PBEsol run on Fe2CoAlC (P4/mmm) finished: lowest zone-center optical phonon frequency (negative if imaginary) = 151.8 cm^-1
PBEsol run on Ag2AuGa4 (C2/m) finished: lowest zone-center optical phonon frequency (negative if imaginary) = 44.56 cm^-1